Computed values

tetragonal BaIn2 [P4/nmm], -3% uniaxial strain along [110] by GGA-PBEsol → axial stress under uniaxial loading (tensile positive) -1.334 GPa
ScHfMo2Ga2 [Amm2], +3% uniaxial strain along [010], other dimensions held by GGA-PBEsol → axial stress under uniaxial loading (tensile positive) 6.261 GPa
orthorhombic Fe3Co3Pt2 [Pmmm], +2.25% uniaxial strain along [100] by GGA-PBEsol (remark: doubtful) → axial stress under uniaxial loading (tensile positive) 3.652 GPa
orthorhombic In2GaSb3 [Imm2], +3.6% uniaxial strain along [100] by AM05 → axial stress under uniaxial loading (tensile positive) 2.011 GPa